DFT results

We ran r2SCAN+DMFT at 600 K with a fixed double counting on FeZn (#123) and found that its magnetic-ion contribution to the states at the poorer edge of the DMFT gap (0 if there is no gap or a wide band sets it) is 0.00 % and its DMFT lasting moment m averaged over the Fe sites is 1.81 μB.